{"formula": "amorphous InGaZnO4", "case": "In atom (bonded to 6 O; 2.60 Å from the defect) at interstitial H (charge +1; as a hydroxyl; nearest metals In at 2.6 Å, In at 2.7 Å, Ga at 3.0 Å, Ga at 3.0 Å and Zn at 3.4 Å)", "xc": "r2SCAN", "remark": "such values missed their lab check, which had only other elements; a learned potential made the glass", "quadrupole coupling C_Q of ¹¹⁵In [MHz]": -229, "field-gradient asymmetry η": 0.44}
{"formula": "amorphous In-Zn-O with In:Zn = 1:3", "case": "O atom (bonded to 4 Zn; 3.52 Å from the defect) at interstitial H (charge +1; as a hydroxyl; nearest metals Zn at 2.3 Å, Zn at 2.4 Å, Zn at 2.4 Å, Zn at 2.6 Å and Zn at 2.6 Å)", "xc": "LAK on r2SCAN geometries", "remark": "such values missed their lab check; a learned potential made the glass; the sign means little, as η is near 1", "quadrupole coupling C_Q of ¹⁷O [MHz]": -1.39}
{"formula": "Al2Au", "sg": "Fm-3m", "case": "chlorine trapped by the aluminum vacancy, Cl with 4 Au and 6 Al neighbors", "xc": "r2SCAN", "vibrational energy ħω of Cl in the fixed host (lowest of three modes) [meV]": 16, "vibrational energy ħω of Cl in the fixed host (middle of three modes) [meV]": 16, "vibrational energy ħω of Cl in the fixed host (highest of three modes) [meV]": 16}
{"formula": "amorphous In-Ga-O with In:Ga = 1:1", "case": "H atom (neighbours Ga at 1.92 Å (which has 4 O); nearest O at 2.11 and 2.18 Å) with the most spin in its sphere at interstitial H (charge 0; as H on metal; nearest metals Ga at 1.9 Å, Ga at 2.5 Å, In at 2.7 Å, Ga at 2.7 Å and In at 2.7 Å)", "xc": "r2SCAN", "remark": "a learned potential made the glass; this form is never the stable one in HSE06", "net s spin on the atom (in its PAW sphere) [electrons]": 0.294}
{"formula": "an adlayer of NO on Ru/Si-terminated CsCl-type RuSi(110)", "case": "0.97 nm² cell", "xc": "r2SCAN+rVV10//rev-vdW-DF2", "remark": "not checked against measurements; at best metastable in rev-vdW-DF2; lies above a mixture of thinner and denser layers in rev-vdW-DF2", "mean adsorption energy per adsorbate (negative if bound) (13.4 per nm²) [eV]": -0.88, "mean adsorption energy per adsorbate (negative if bound) (14.4 per nm²) [eV]": -0.85}
{"formula": "amorphous SiO2 with 4.1 OH per nm²", "case": "bis(cyclopentadienyl)dimethylhafnium adsorbed, 1.45 nm² cell", "xc": "transition-state theory on r2SCAN+rVV10", "remark": "not checked against measurements; one patch of a glass that a learned potential made; the slab has a lower form", "Arrhenius activation energy of molecular desorption (250 °C) [eV]": 1.08, "log10 of the prefactor of molecular desorption in s⁻¹ (250 °C)": 18.1, "log10 of the rate constant of molecular desorption in s⁻¹ (150 °C)": 5.3, "log10 of the rate constant of molecular desorption in s⁻¹ (250 °C)": 7.8, "log10 of the rate constant of molecular desorption in s⁻¹ (350 °C)": 9.4, "log10 of the rate constant of molecular desorption in s⁻¹ (450 °C)": 10.6}
{"formula": "Sn adsorbed on free-standing single-layer SnO", "xc": "r2SCAN+rVV10+SOC", "remark": "such values missed their lab check", "transition level above valence band (+2/+1) [eV]": -0.20, "transition level below conduction band (+2/+1) [eV]": 3.60, "transition level relative to the vacuum level (+2/+1) [eV]": -6.06, "transition level above valence band (+1/0) [eV]": 1.51, "transition level below conduction band (+1/0) [eV]": 1.89, "transition level relative to the vacuum level (+1/0) [eV]": -4.35}
{"formula": "aqueous Si-N bond scission in Si(NH2)3-NHSiH3 (a cluster representing silicon nitride) by H3PO4 in the presence of H3O⁺", "case": "associative reaction path, 1 M etchant as a preformed complex, 3 added explicit waters", "xc": "PBE0-D3(BJ)/SMD//B3LYP-D4", "remark": "this method missed its lab check", "Gibbs energy of the third intermediate relative to the separated reactants (adduct, 25 °C) [kJ/mol]": -127.3, "Gibbs energy of the fourth transition state relative to the separated reactants (2 H transfers, 25 °C) [kJ/mol]": -129.1, "Gibbs energy of the fourth intermediate relative to the separated reactants (adduct, 25 °C) [kJ/mol]": -141.9, "Gibbs energy of the fifth transition state relative to the separated reactants (H transfer, 25 °C) [kJ/mol]": -139.8, "Gibbs energy of the fifth intermediate relative to the separated reactants (adduct, 25 °C) [kJ/mol]": -155.9, "Gibbs energy of the sixth transition state relative to the separated reactants (Si-N breaks, 25 °C) [kJ/mol]": -112.2}
{"formula": "W", "sg": "Im-3m", "case": "chlorine interstitial at a screw dislocation with Burgers vector b = 1/2⟨111⟩, slip vector 1/2⟨111⟩, line sense along ⟨111⟩, one defect per 8.2 Å of dislocation length", "xc": "PBEsol", "distance from Cl to its nearest atom (in the bulk) [Å]": 2.13, "Löwdin charge of Cl (in the bulk) [e]": 0.62}
{"formula": "solid [Ir(acac)3] complex", "case": "molecular crystal, sp. gr. P21/c, Z(primitive) = 4, assumed isotypic with the Cr analogue", "xc": "r2SCAN-D4//rev-vdW-DF2", "remark": "the same calculation in rev-vdW-DF2 missed its lab check on differences between like compounds; melting and decomposition are ignored; this method overstates metal-organics' vapor pressures, on average over tenfold", "log10 of the vapor pressure in Pa (25 °C)": -4.1, "log10 of the vapor pressure in Pa (125 °C)": 1.6, "log10 of the vapor pressure in Pa (175 °C)": 3.5, "log10 of the vapor pressure in Pa (225 °C)": 5.0, "sublimation temperature at a vapor pressure of 1 Torr [K]": 410}
{"formula": "gas-phase dissociation TeH(NEtMe) → TeH + NEtMe", "xc": "ωB97M-V//ωB97X-D3(BJ)", "remark": "not checked against measurements", "bond dissociation energy at 0 K [eV]": 1.59}
{"formula": "(110) MgF2 surface", "case": "reaction Mg* + 2 F* + PMe3(g) → Mg vacancy + MgF2(PMe3)(g) at a top Mg atom (originally bonded to 5 F), 1.58 nm² supercell", "xc": "rev-vdW-DF2//r2SCAN+rVV10", "remark": "not checked against measurements", "overall reaction energy per atom removed [eV]": 4.44}